Calculated properties

[GGA-PBE] WVO₄(010) slab (Cmmm), 10.3-Å-thick slab: net moment = 0.37 μB/atom
[r²SCAN] La₂Co₂O₃Se₂(100) slab (I4/mmm), 4.0-Å-thick slab (remark: not the ground state): net moment = 0.51 μB/atom
[GGA-PBE] CoB, (010) film, about 11 Å thick, with C for the outermost B: net moment = 0.06 μB/atom
[GGA-PBE] HfVO₄(100) slab (Cmmm), 13.1-Å-thick slab: net moment = 0.17 μB/atom
[LDA] nickel(111) slab (Fm3̄m), 13.8-Å-thick slab: net moment = 0.58 μB/atom
[GGA-PBEsol] Fe₂PtNi(110) slab (Pmmm), 8.5-Å-thick slab: net moment = 1.67 μB/atom
[HSE] TiGaO₃ (R3c): net moment = 0.20 μB/atom
[PBE+rVV10L] bcc Fe (Im-3m), (111) surface, 4.0 Å film: net moment = 2.64 μB/atom
[GGA-PBEsol] Mn₂FeCo₃P₃ (Amm2): net moment = 0.88 μB/atom
[GGA-PBE] L12 MnNi3 (Pm-3m), (111) surface, 8.2 Å film: net moment = 1.33 μB/atom
[GGA-PBEsol] VCr₂O₆(001) slab (P4₂/mnm), 8.6-Å-thick slab: net moment = 0.56 μB/atom
[GGA-PBE] CrMnTe₂ (P3̄m1): net moment = 1.84 μB/atom